CCSD(T)//ωB97X-D3(BJ) predicts that the gas-phase dissociative ionization e⁻ + EtCpH → C6H7 (SMILES [CH2]C1=CC=CC1) + CH3⁺ + 2 e⁻ (parent molecule: 1-ethylcyclopentadiene) has a thermochemical onset at 0 K of 12.78 eV.
DFT (r2SCAN) gives an In atom (bonded to 5 O at 2.06 to 2.29 Å) in In-Zn-O in the amorphous phase (In:Zn at. ratio 5:1) (defect-free, quenched sample 1) (remark: such values missed their lab check, which had only other elements; a learned potential made the glass) a C_Q (e²qQ/h) of ¹¹⁵In of -279 MHz and an EFG tensor asymmetry of 0.18.
transition-state theory on r2SCAN+rVV10 predicts that one H2 molecule in amorphous Si4O5N2 (at one cell's bottleneck, in a ring of 7 Si, 1 N and 6 O atoms, centred 1.79 Å from the nearest atom of the undisturbed glass, closest contact H to O 2.20 Å) (remark: not checked against measurements; a learned potential made the glass; uncertain by an order of magnitude or more; a real film may be far more permeable) has a decimal logarithm of the permeability P (mol m⁻¹ s⁻¹ Pa⁻¹) of that simulation cell in the dilute-gas limit at 25 °C of -28.9, a decimal logarithm of the permeability P (mol m⁻¹ s⁻¹ Pa⁻¹) of that simulation cell in the dilute-gas limit at 200 °C of -22.9, a decimal logarithm of the permeability P (mol m⁻¹ s⁻¹ Pa⁻¹) of that simulation cell in the dilute-gas limit at 400 °C of -19.9 and a decimal logarithm of the permeability P (mol m⁻¹ s⁻¹ Pa⁻¹) of that simulation cell in the dilute-gas limit at 900 °C of -16.7.
DFT (PBEsol) gives the (323) twin interface in C11b-type WSi2 (remark: not checked against measurements) an interfacial energy of the grain boundary of 1.615 J/m2.
transition-state theory on HSE06-D3(BJ)//r2SCAN+rVV10 predicts that the reaction O-H* + Mo(NMe2)4 → O-Mo(NMe2)3* + HNMe2 (Mo(NMe2)4 = tetrakis(dimethylamido)molybdenum) at a full inhibitor layer of aniline (bound by aniline + OH* → C6H6N* + H2O; 4.5 per nm²) on amorphous Al2O3 with 7.2 OH per nm² (1.11 nm² cell, gas at 10 Pa) (remark: not checked against measurements; from a constrained structure, not a true saddle; its electronic state is in doubt; one patch of a glass that a learned potential made; other bonds change too; the final products' energy is unknown; the slab has a lower form; with estimated vibrations) has a log10(r_net / s⁻¹) per site at 150 °C, competing reactions neglected of -132.4, a log10(r_net / s⁻¹) per site at 250 °C, competing reactions neglected of -108.1 and a log10(r_net / s⁻¹) per site at 350 °C, competing reactions neglected of -91.6.
unimolecular rate theory on CCSD(T)//PBE0-D3(BJ) predicts that gaseous AlH2F (10 Pa in 100 Pa of N2) (remark: the same calculation in ωB97M-V missed its lab check on main-group rates) has a log10 of the total unimolecular decomposition rate constant in s⁻¹ at 100 °C, one-step channels of -35.0, a log10 of the total unimolecular decomposition rate constant in s⁻¹ at 200 °C, one-step channels of -25.1, a log10 of the total unimolecular decomposition rate constant in s⁻¹ at 300 °C, one-step channels of -18.7 and a log10 of the total unimolecular decomposition rate constant in s⁻¹ at 400 °C, one-step channels of -14.2.
hybrid DFT (HSE06) gives a 2Ga+1Al-backed N dangling-bond trap near SiO2 on polar-face Al0.25Ga0.75N (0.8 Å into the Al0.25Ga0.75N from interface 2, the N face, (000-1), of Al0.25Ga0.75N against SiO2, total charge 0, reaction: N• + H2 → N-H + H) (remark: one path at one site in one model; not checked against measurements) an energy at the top of the minimum-energy path relative to the unreacted neutral dangling bond and isolated H2 of 0.64 eV, a ΔE_FS vs. DB⁰ + H2(g) of -0.12 eV and a reaction energy for infinitely separated reactants and products of -0.43 eV.
HSE06-D3(BJ)//r2SCAN+rVV10 gives the ligand transfer F* + SiCl4 → Cl* + SiFCl3, which hands Cl to a top Al atom (originally bonded to 4 F and 2 O) on AlOF (amorphous) (1.39 nm² cell) (remark: r2SCAN+rVV10 missed its lab check on barriers; a lower path may exist; one site of one small amorphous model; the starting site has a lower form) an E(TS) − E(adsorbed state) of 1.22 eV, a saddle-point energy relative to the separated reactants of 0.61 eV, a reverse barrier from the adsorbed products of 1.62 eV and an E_a,overall (largest rise from any state to a later one, incl. desorption) of 1.22 eV.